pre-perovskite lead titanate / r²SCAN / conduction-band effective mass 1.13 mₑ
GeSb2Se2Te2, 2D sheet / PBE (remark: doubtful) / electron affinity χ 4.96 eV
SnSi in Pmma, -1% biaxial strain in the (010) plane / GFN1-xTB (tight binding) / strain-induced change in total energy 1.625 meV/atom / average in-plane stress (σxx + σyy)/2 (tensile > 0) -0.965 GPa
CaZrNP in R3m / PBE / density ρ 4.314 g/cm³ / average nearest-neighbour interatomic distance 2.466 Å / unit-cell parameter a 3.532 Å / lattice parameter c 18.84 Å / mean Zr-site bond distance (CN = 3) 2.311 Å
ordered In0.75Al0.25As0.75Sb0.25 in Pmm2 / PBEsol / mean atomic volume 28.4 Å^3/atom
Ni4MgGa in P-6m2, at 10 GPa / rSCAN / N(E) within ~0.2 eV of EF 0.634 states/eV per atom
rubidium graphite in Fddd, uniaxial [010] strain of +2.4% / r²SCAN / longest Rb–neighbour distance in the first coordination sphere 3.183 Å / strain averaged over the two transverse directions -0.225 %
ordered K0.75Rb0.25F in Cmmm / PET-MAD-S 1.6 (machine-learned potential) / shear modulus (VRH average) 18.98 GPa / isotropic Young's modulus in the Voigt–Reuss–Hill (VRH) scheme 48.11 GPa
tantalum molybdenum nitride TaMoN2 in P-3m1 / MACE-MPA-0 (machine-learned potential) / E_f -0.66 eV atom⁻¹
Li-Cu-In compound Li2CuIn in Fm-3m / r²SCAN / mean atomic volume 15.2 Å^3/atom
iron cobalt platinum boride Fe2CoPtB4 in Pm / WC / computed electronic band gap 0.00 eV
GaAl3N4 in P3m1, +1.5% biaxial strain in the (0001) plane / mBJ / hole effective mass (harmonic mean over directions) 0.937 mₑ